DFT results

At the DFT (r2SCAN) level, Hf8C3N5 (I4/mmm) shows a magnetic moment per atom of 0.00 μB per atom.
According to DFT (r2SCAN), Fe7Co (Im-3m) has a magnetic moment per atom of 2.52 μB per atom.
At the DFT (r2SCAN) level, Pd4SrSi4 (I4/m) shows a magnetic moment per atom of 0.00 μB per atom.
At the r2SCANh level, Ga8Ag7LiO16 (C2/m) shows a magnetic moment per atom of 0.00 μB per atom.
According to r2SCAN+rVV10, Ca2K3Cl7 (I4/mmm) has a magnetic moment per atom of 0.00 μB per atom.
According to r2SCAN+U, ZnV2O6 (C2/c) has a magnetic moment per atom of 0.00 μB per atom.
According to DFT (r2SCAN), MgIrSi (Pnma) has a magnetic moment per atom of 0.00 μB per atom.
At the DFT (r2SCAN) level, GaTi4N2 (P63/mmc) shows a magnetic moment per atom of 0.00 μB per atom.
At the r2SCAN+rVV10 level, Ti6N (P-31m) shows a magnetic moment per atom of 0.00 μB per atom.
According to r2SCAN+rVV10, Sn2OF5 (C2/m) has a magnetic moment per atom of 0.00 μB per atom.
At the DFT (r2SCAN) level, IrPdO4 (P2/m) shows a magnetic moment per atom of 0.00 μB per atom.
According to DFT (r2SCAN), SrSi7P10 (P1) has a magnetic moment per atom of 0.00 μB per atom.
At the r2SCAN+rVV10 level, NiAs-type AlAs shows a magnetic moment per atom of 0.00 μB per atom.
According to DFT (r2SCAN), In3CuPd2Er3 (P-62m) (remark: 4f moments left out) has a magnetic moment per atom of 0.00 μB per atom.
According to DFT (r2SCAN), Mn4NdSi2 (P42/mnm) (remark: 4f moments left out) has a magnetic moment per atom of 0.00 μB per atom.
According to HSEsol, SnZnCu2Se3S (P1) has a magnetic moment per atom of 0.00 μB per atom.